When Y$_2$Pt$_3$AgSn$_4$ (P$\bar{4}$m2, no. 115) is calculated with r²SCAN, the interband contribution to ε$_2$ at 0.5 eV is 33, the interband contribution to ε$_2$ at 0.75 eV is 26, the interband contribution to ε$_2$ at 1 eV is 23, the interband contribution to ε$_2$ at 1.25 eV is 18, the interband contribution to ε$_2$ at 1.5 eV is 14 and the interband contribution to ε$_2$ at 2 eV is 16.

When Ba$_3$Te$_2$Se (P$\bar{3}$m1, no. 164) is calculated with GW (G0W0@r²SCAN), the calculated direct band gap is 3.44 eV, the Z(VBM) is 0.78, the spectral weight of the quasiparticle peak at the CBM is 0.81, the bandgap calculated with spin–orbit coupling (SOC) is 2.82 eV and the calculated smallest same-k valence-to-conduction gap with SOC is 3.23 eV.

When HfPd$_8$In$_2$ (C2/m, no. 12) is calculated with r²SCAN, the lightness (L*) is 79, the a* coordinate in CIELAB color space is 2, the colour coordinate b* is 0.00 and the C* is 2.

When RhPS (P2$_1$3, no. 198) is calculated with r²SCAN shifted to the HSE06 gap, the α$_{dir}$(589 nm) is 0.00 per μm and the η$_{max}$ of an ideal 0.5 μm thick solar cell (direct transitions only) is 11.4 %.

We ran r²SCAN on Cu$_5$Te$_6$ (C2/m, no. 12) and found that its σ$_{abs}$/V for a small spherical nanoparticle in water at λ = 400–700 nm is 34 μm²/μm³ and its σ$_{abs}$/V for a small spherical nanoparticle in water at λ = 700–1350 nm is 2.3 μm²/μm³.

We ran r²SCAN on Ba$_2$CaIn$_2$O$_6$ (I4/mmm, no. 139) and found that its nearest-neighbour In–O distance is 2.10 Å, its nearest-neighbour Ca–O distance is 2.55 Å and its nearest-neighbour Ba–O distance is 2.58 Å.

We ran r²SCAN on Ca$_3$Al$_4$Si$_2$ (C2/m, no. 12) and found that its average interband ε₂ between 800 and 2500 nm is 12.

We ran r²SCAN on Ir$_2$ZrIn (I4/mmm, no. 139) and found that its σ$_{abs}$/V for a small spherical nanoparticle in water at λ = 400–700 nm is 11 μm²/μm³ and its σ$_{abs}$/V for a small spherical nanoparticle in water at λ = 700–1350 nm is 3.0 μm²/μm³.

When CaY$_2$Cu$_9$ (R$\bar{3}$m, no. 166) is calculated with r²SCAN, the principal component of the electric field gradient at the calcium site is 2.72 ×10²¹ V/m², the electric field gradient asymmetry η at the calcium nucleus is 0.00, the Ca quadrupolar coupling magnitude is 2.68 MHz, the Ca NQR frequency ν$_{NQR}$ (highest line) is 0.575 MHz, the principal component of the electric field gradient at the yttrium site is -0.09 ×10²¹ V/m² and the electric field gradient asymmetry η at the yttrium nucleus is 0.00.

When SrFe$_3$Cr$_9$O$_{19}$ (P6$_3$/mmc, no. 194) is calculated with r²SCAN+U, the saturation magnetisation μ_0M_s is 0.42 T.

When Ta$_{14}$NbMo (Cmmm, no. 65) is calculated with r²SCAN, the density of states at the Fermi energy is 1.13 per eV per atom.

When Ba$_3$Ag$_2$Sn$_7$ (Cmmm, no. 65) is calculated with r²SCAN, the n(Sn 5p) per atom summed over filled states is 3.0 and the band center ε_5p − E$_F$ of occupied Sn states is -2.19 eV.

We ran r²SCAN shifted to the HSE06 gap on Pr$_5$As$_2$O$_{10}$Cl (C2/m, no. 12) and found that its refractive index in the long-wavelength limit is 1.99, its electronic contribution to the dielectric constant is 3.97, its refractive index n (λ = 589 nm) is 2.03, its static electronic birefringence is 0.075, its birefringence Δn at 589 nm is 0.080 and its Abbe's number is 34.

When TiNbAl (Pnma, no. 62) is calculated with r²SCAN, the Ti 3d projected DOS at the Fermi level (states/eV per Ti atom) is 1.03, the Nb 4d projected DOS at the Fermi level (states/eV per Nb atom) is 0.76 and the Al 3p projected DOS at the Fermi level (states/eV per Al atom) is 0.32.

We ran r²SCAN on Ba2Rh2Sn (C2/c) and found that its Bader volume averaged over Ba sites is 26.8 Å3, its Bader volume averaged over Rh sites is 25.8 Å3 and its Bader volume averaged over Sn sites is 28.1 Å3.

When Na$_2$BiAsTe$_4$ (P2/m, no. 10) is calculated with r²SCAN+rVV10, the energy above hull (E$_{hull}$) is 38 meV/atom, the cohesive energy per atom is 2.74 eV/atom, the ρ is 5.74 g cm⁻³ and the heat of formation with spin-orbit effects included is -0.473 eV/atom.